When the (101) tetragonal Mn₂GeSe₄ surface [I4̄2m] (10.1 Å thick film) is calculated with DFT (r2SCAN) (remark: not the ground state), the largest spin moment on one atom is 4.429 μB.
We ran rev-vdW-DF2 on a two-dimensional crystal of monoclinic SnGeS₂Se₂ [P2₁/m] (3-layer) (remark: doubtful) and found that its ionization energy is 6.22 eV.
When the (100) tetragonal FePd₂Ni₅ surface [I4/mmm] (5.5 Å thick film) is calculated with HSE12s (remark: doubtful: it includes the strain energy of another functional's geometry), the surface energy is 0.92 J/m2.
When La3Al2Ge4 [C2/m] is calculated with DFT (r2SCAN), the mean distance from La to its nearest neighbour is 3.123 Å.
We ran hybrid DFT (HSE06) on the (100) orthorhombic ordered AlP₀.₅As₀.₅ surface [Pca2₁] (3.4 Å thick film) and found that its theoretical smallest direct gap is 2.924 eV.
We ran hybrid DFT (HSE06) on the (110) cubic La₂IrPd surface [Fm3̄m] (5.0 Å thick film) and found that its work function is 2.60 eV.
We ran DFT (LDA) on Li substituting for V (12-fold site) in V3B2 [P4/mbm] (1 in 18) (remark: doubtful: it includes the strain energy of another functional's geometry) and found that its substitution energy is 2.08 eV.
We ran DFT (r2SCAN) on the (001) surface of ZnWO4 [P21/c] (5.1 Å film) and found that its ionization energy is 7.49 eV.